According to PBEsol, rhombohedral MnPdS2 (R-3m, No. 166) has a volume of 15.2 Å³/atom.
At the HSE06 level, tetragonal CsIn9Rb2 (I-4m2, No. 119) (remark: doubtful) shows a calculated band gap of 0.35 eV.